formula & case & method & remark & result \\
\hline
gaseous SnCl2I⁻ & singlet, anion of: dichloroiodotin & ωB97X-D3(BJ) & - & harmonic wavenumber (mode 1 of 6 in ascending order) 73 cm-1; harmonic wavenumber (mode 2 of 6 in ascending order) 83 cm-1; harmonic wavenumber (mode 3 of 6 in ascending order) 113 cm-1; harmonic wavenumber (mode 4 of 6 in ascending order) 176 cm-1; harmonic wavenumber (mode 5 of 6 in ascending order) 286 cm-1; harmonic wavenumber (mode 6 of 6 in ascending order) 305 cm-1 \\
Al(CH3)ClF adsorbed on Al-terminated Al3Ti(110) & - & r2SCAN+rVV10//rev-vdW-DF2 & the same calculation in rev-vdW-DF2 missed its lab check & adsorption energy (negative if bound) -1.99 eV; formation energy (against Al(s), CH4(g), HCl(g), HF(g) and H2(g)) -3.77 eV \\